Computed values

According to rev-vdW-DF2, the elementary step AlH3F* + TaF4* → TaHF4* + AlH2F* on Al-terminated Al3Ta(110) (remark: the saddle is mainly another motion than the bond's breaking) has a d(Al–H) at the transition state for the bond being cleaved of 1.97 Å, a transition-state H–Ta distance for the bond being formed of 3.31 Å, a ν‡ (magnitude of the imaginary frequency, fixed slab) of 210 1/cm, a Q_ads^TS (Bader, net) of -2.81 e and a zero-point energy contribution to the forward activation barrier of -0.01 eV. According to r²SCAN, La on Zr's site in HfZrO4 (Pc) (polar orthorhombic phase, Hf and Zr in alternate (001) planes, charge -1) (remark: such values missed their lab check) has an initial-state O 1s core-level binding energy shift relative to the pristine crystal for an atom 2.2 Å from the defect center of -0.49 eV, an initial-state O 1s core-level binding energy shift relative to the pristine crystal for an atom 2.3 Å from the defect center of -0.37 eV, a mean initial-state O 1s binding energy shift from the pristine crystal for 2 atoms at 2.4 Å from the defect centre, 3rd highest in value of 3 inequivalent sets there of -0.42 eV, an initial-state O 1s core-level shift (ΔBE) from pristine bulk for one atom in the shell 2.4 Å from the defect center, ranked 2nd of the shell's 3 site classes by decreasing value of -0.37 eV, an initial-state O 1s core-level binding-energy shift relative to the perfect crystal (single atom 2.4 Å from the defect center, highest value among 3 inequivalent sites at that distance) of -0.28 eV and an initial-state O 1s core-level binding energy shift relative to the pristine crystal for an atom 2.5 Å from the defect center of -0.34 eV. According to transition-state theory on rev-vdW-DF2//r2SCAN+rVV10, the reaction [C6H4N3]* + MoO2Cl2 → Cl* + [C6H4N3]MoO2Cl at a full inhibitor layer of benzotriazole (bound by benzotriazole + NH2* → C6H4N3* + NH3; 3.4 per nm²) on amorphous Si3N4 with surface densities of 4.3 NH2 and 4.3 NH per nm² (at a gas pressure of 10 Pa, in a 1.16 nm² simulation cell) (remark: not checked against measurements; an unconfirmed saddle; its edge-sharing tetrahedra may be unusually reactive; one patch of a glass that a learned potential made; the slab has a lower form; with estimated vibrations) has a log10 of the site-normalised net rate (s⁻¹) at 250 °C, parallel reactions not considered of -9.1, a log10 of the site-normalised net rate (s⁻¹) at 400 °C, parallel reactions not considered of -7.2 and a log10 of the site-normalised net rate (s⁻¹) at 550 °C, parallel reactions not considered of -6.0. At the harmonic transition-state theory on RPBE//rev-vdW-DF2 level, the dissociation of adsorbed CH3N(CH3)CH2C(CH3)O into adsorbed CH3N(CH3)CH2C(CH2)O and H on Cu(111) (remark: the reactant is unbound in this method, so this means little) shows a log10(k_f/s⁻¹) at 200 °C of 0.7, a log10(k_f/s⁻¹) at 300 °C of 2.7 and a log10(k_f/s⁻¹) at 400 °C of 4.1. According to rev-vdW-DF2, Al/Sc-terminated Al3Sc(111) with O in a subsurface interstitial position (10.3 O/nm² adlayer (9 per cell), weakest-bound atom placed in its most stable position 2.15 to 4.3 Å beneath the surface, all others adsorbed) (remark: the layer reconstructs the surface, and other reconstructions may be lower) has a maximum displacement d_max of any host atom in response to all O in the supercell of 0.84 Å and a lattice distortion energy of the host per cell, induced by all O atoms together of 1.98 eV. According to r²SCAN, F trapped at a vacancy in Mo (Im-3m) (F next to 5 Mo) has a Bader charge on F of -0.79 e and a QTAIM atomic basin volume of F of 9.2 Å3. According to LDA, Hf0.5Zr0.5O2 (polar orthorhombic, Pca2_1) co-doped with Gd on 6.25% and Ce on 3.12% of cation sites, with charge-compensating vacancies on 1.56% of the O sublattice (no applied stress, one SQS realization with cell contents Zr15Hf14Gd2CeO63) (remark: not checked against measurements) has an a of 5.216 Å, a cell parameter b of 5.031 Å and a c-axis length of 5.059 Å. At the PBE0-D3(BJ) on r2SCAN+rVV10 geometries level, the reaction Si-O + NH3 → Si-NH2 + H-O of one molecule with one Si-O bond in amorphous SiO2 with one OH group to six Si (modelled as Si36O75H6) (at one 1.64 Å bond picked for a low transition state, with the attacked Si bonded to 4 O, and the leaving O to 2 Si at an angle of 120° to the bond) (remark: not checked against measurements; the glass is a bond-switching model) shows an initial-state energy (molecule next to the bond) referenced to the free gas and the bare glass of -0.60 eV. At the PBEsol level, H_N in w-aluminium nitride (neutral charge state, relaxed off-site H, interstitial-vacancy-like configuration) shows an interatomic distance from H to each of its 2 nearest Al among the neighbours of H and of its original site of 1.66 Å, a H–Al bond-stretching force constant k (2 closest Al among the neighbours of H and of its original site) of 6.1 eV/Å², a hydrogen–aluminum separation (3rd closest Al atom neighbouring H or its initial position) of 2.08 Å, a H–Al bond-stretching force constant (3rd closest Al atom among the neighbours of H and of its original site) of -0.9 eV/Å², an interatomic distance from H to each of its 2 nearest N among the neighbours of H and of its original site of 2.30 Å and a H–N bond-stretching force constant k (2 closest N among the neighbours of H and of its original site) of 3.1 eV/Å². At the r²SCAN level, an O atom (bonded to 2 In and 2 Zn; 2.96 Å from the defect) at an O vacancy (charge 0; the missing O was bonded to 1 In and 3 Zn; nearest metals In at 1.5 Å, Zn at 1.8 Å, Zn at 1.9 Å, Zn at 2.6 Å and Zn at 3.0 Å) in a-InGaZnO (In:Ga:Zn = 5:1:6) (remark: not checked against measurements; a learned potential made the glass; with the core hole its sign may differ) shows an O 1s binding energy shift without final-state effects, relative to the O average in the defect-free film of 0.00 eV and an O 1s binding energy shift in the initial-state approximation, relative to the same atom without the defect of -0.28 eV. According to r2SCAN+rVV10, a parallel bilayer of InSe in AbbA BccB stacking (under a vertical pressure of 0.5 GPa, sites lettered from the bottom, anions in capitals) (remark: not checked against measurements) has a vertical distance between the nearest atomic planes of adjacent layers of 3.026 Å, a potential step (top vacuum minus bottom vacuum) of -2.4 mV, an interlayer C-mode frequency (rigid-layer approximation) of 14.4 1/cm, a LB mode frequency (rigid-layer approximation) of 26.1 1/cm, a ⟨φ⟩_top − ⟨φ⟩_bottom (layer averages of the electrostatic potential at the atoms) of -3.0 mV and an interlayer electron transfer (bottom to top) of 0.42 ×10¹² cm⁻². According to LC-ωPBE-D3(BJ)/SMD//B3LYP-D4, the aqueous reaction Si(CH3)3(OSiH3) + H2O → Si(OH)(CH3)3 + SiH3(OH) (undissociated molecules at 1 mol/L in pure water, no explicit solvent) (remark: checked against only a few measurements) has a G(products) − G(reactants) at 25 °C of 10.3 kJ/mol. According to HSE06-D3(BJ)//r2SCAN+rVV10, the ligand transfer O* + Hhfac → O-H* + hfac*, which hands hfac to a top Cu atom (originally bonded to 1 O) on adsorbate-free Cu2O(111) (1.24 nm² surface cell) (remark: not checked against measurements) has a ΔE from the separated reactants to the product of -1.60 eV and a reaction energy (from the separated reactants to the product, in the surface's lowest form found) of -1.58 eV. According to HSE06, a vacancy of O next to a vacancy of O in alpha-Al2O3 (R-3c) (in its lowest form at each charge) (remark: not checked against measurements) has a relaxation volume for q = +2, E_F at the VBM of 3.2 Å3, a relaxation volume in charge state +2 with the Fermi level at the conduction band minimum of 19.6 Å3, a formation energy shift per percent of tensile biaxial (001) strain, q = +2, at E_F = E_V of 90 meV/%, a dE_f/dε for uniaxial stress ∥ [100] (ε > 0 in tension, q = +2, E_F = E_VBM, min. over orientations) of 5 meV/% and a maximum strain derivative of the defect formation energy over orientations, uniaxial tension along [100], charge state +2, Fermi level at the VBM of 58 meV/%. According to ωB97M-V//ωB97X-D3(BJ), BFCl2⁻(g) → BFCl⁻(g) + Cl(g) (remark: not checked against measurements) has a fragmentation energy at 0 K of 3.87 eV. According to CCSD(T)//ωB97X-D3(BJ), the gas-phase electron-impact dissociative ionization TiCl2I + e⁻ → I⁺ + TiCl2 + 2e⁻ (remark: not checked against measurements; includes a large, rough spin-orbit shift) has a thermochemical threshold E_th(0 K) of 13.30 eV.